## unsupported 6-cation-layer HfO₂ (110) slab cleaved from the tetragonal P42/nmc phase, indexed on a 3.6 × 3.6 × 5.2 Å cell, with 1 × (O replaced by 2 F) on each face per 26 Å² cell
r2SCAN+rVV10 results
remark: the same calculation in HSE06 missed its lab check; it may have no barrier to the lower form; only metastable; the k-mesh can miss a band edge
ionization energy (IE) from the bulk VBM to the higher of the two faces' vacuum levels: 8.70 eV
ionization energy (IE) from the bulk VBM to the lower of the two faces' vacuum levels: 8.57 eV